First-principles data

Ti<sub>3</sub>TaN<sub>4</sub> in No. 221 by r2SCAN+rVV10 -> formation enthalpy -1.8 eV/atom
MoO<sub>2</sub> in No. 88 by r2SCAN meta-GGA -> formation enthalpy -2.1 eV/atom [lab value: MoO2 (P21/c): formation enthalpy -588.9 kJ/mol, or -2.035 eV/atom (298 K)]
SrY<sub>2</sub>Rh<sub>9</sub> in No. 166 by r2SCAN meta-GGA -> formation enthalpy -0.5 eV/atom
Sc4TiN5 in I4/mmm by r2SCAN meta-GGA -> formation enthalpy -2.1 eV/atom
RbTaN<sub>2</sub> in No. 33 by r2SCAN meta-GGA -> formation enthalpy -1.1 eV/atom
Ba<sub>4</sub>LaSbSe<sub>4</sub> in No. 87 by r2SCAN+rVV10 -> formation enthalpy -2.2 eV/atom
YGe<sub>4</sub> in No. 164 by r2SCAN meta-GGA -> formation enthalpy -0.3 eV/atom
Ge2Si in Cmcm by r2SCAN meta-GGA -> formation enthalpy 0.0 eV/atom
Ni<sub>2</sub>In<sub>2</sub>O<sub>7</sub> in No. 74 by r2SCAN meta-GGA -> formation enthalpy -1.3 eV/atom
RhPtAs<sub>4</sub> in No. 14 by r2SCAN meta-GGA -> formation enthalpy -0.5 eV/atom
Cu2HfI6 in P21/c by r2SCAN+D4 -> formation enthalpy -0.7 eV/atom
MgO in No. 217 by r2SCAN0 -> formation enthalpy -2.3 eV/atom [lab value: MgO (rock salt, Fm-3m): formation enthalpy -146 kcal/mol, or -3.17 eV/atom]
Sn(PO<sub>4</sub>)F·H<sub>2</sub>O in No. 14 by r2SCAN meta-GGA -> formation enthalpy -1.9 eV/atom
Tl2CdGeS4 in I-42m by r2SCAN meta-GGA -> formation enthalpy -0.6 eV/atom
weberite-type La<sub>3</sub>NbO<sub>7</sub> in No. 62 by r2SCAN meta-GGA -> formation enthalpy -3.6 eV/atom
Ni<sub>6</sub>IrZn<sub>3</sub>Ga<sub>2</sub> in No. 164 by r2SCAN meta-GGA -> formation enthalpy -0.2 eV/atom
HgGaO<sub>2</sub> in No. 12 by r2SCAN meta-GGA -> formation enthalpy -1.3 eV/atom
CrTi4N5 in C2/m by r2SCAN meta-GGA -> formation enthalpy -1.7 eV/atom
BiMgSbO6 in P42nm by r2SCAN+rVV10 -> formation enthalpy -1.7 eV/atom
Ni<sub>23</sub>Ge<sub>6</sub>Se<sub>4</sub> in No. 21 by r2SCAN meta-GGA -> formation enthalpy -0.3 eV/atom
Nb<sub>3</sub>VO<sub>6</sub>(SO<sub>4</sub>)<sub>4</sub> in No. 3 by r2SCAN+rVV10 -> formation enthalpy -2.0 eV/atom
BiSbO<sub>3</sub> in No. 14 by r2SCANh -> formation enthalpy -1.3 eV/atom
Sr16AuHf15O48 in P-1 by r2SCAN meta-GGA -> formation enthalpy -3.5 eV/atom
SrB<sub>4</sub>O<sub>7</sub> in No. 5 by r2SCAN meta-GGA -> formation enthalpy -2.8 eV/atom [lab value: SrB4O7 (orthorhombic, Pmn21): formation enthalpy -3332.6 kJ/mol (298 K)]
Fe<sub>6</sub>GeAs in No. 187 by r2SCAN meta-GGA -> formation enthalpy 0.0 eV/atom
Ba15GdMgSc15O40 in P1 by r2SCAN meta-GGA -> formation enthalpy -3.4 eV/atom
Pt<sub>3</sub>Ge in No. 74 by r2SCAN meta-GGA -> formation enthalpy -0.3 eV/atom
BiFeO<sub>4</sub> in No. 30 by r2SCAN+U -> formation enthalpy -1.3 eV/atom
GaAlN2 in I-42d by r2SCAN+rVV10 -> formation enthalpy -1.2 eV/atom
RaTiO<sub>3</sub> in No. 160 by r2SCAN+rVV10 -> formation enthalpy -3.4 eV/atom
KHf<sub>4</sub>Zr<sub>2</sub>N<sub>7</sub> in No. 166 by r2SCAN meta-GGA -> formation enthalpy -1.8 eV/atom
HfSb<sub>2</sub>S<sub>5</sub> in No. 166 by r2SCAN+rVV10 -> formation enthalpy -0.8 eV/atom